Simulation summary

formula & space group & theory & shear modulus μ [GPa] & Young's modulus (Y) [GPa] \\
\hline
Ga$_{2}$N & R3m & r²SCAN & 62 & 158 \\